First-principles data

We ran r²SCAN on NiP4 in C2/m and found that its volume-normalised absorption cross-section of a small spherical particle in water over 400–700 nm is 17 μm²/μm³ and its volume-normalised absorption cross-section of a small spherical particle in water over 700–1350 nm is 7.8 μm²/μm³.
When CsHgSbTe3 in Cmc21 is calculated with HSE06, the theoretical minimum direct energy gap is 1.04 eV, the theoretical electronic band gap Eg with SOC included is 0.66 eV and the theoretical minimum vertical band gap in the presence of SOC is 0.95 eV.